{"formula": "L12 LaPd3", "sg": "Pm-3m", "case": "(111) surface, slab: large", "xc": "the study of adsorption in BEEF-vdW (on RPBE's structures)", "BEEF-vdW ensemble uncertainty in the H adsorption energy [eV]": 0.11, "BEEF-vdW ensemble uncertainty in the S adsorption energy [eV]": 0.27, "BEEF-vdW error estimate for the adsorption energy of hydrogen relative to that of sulfur [eV]": 0.20}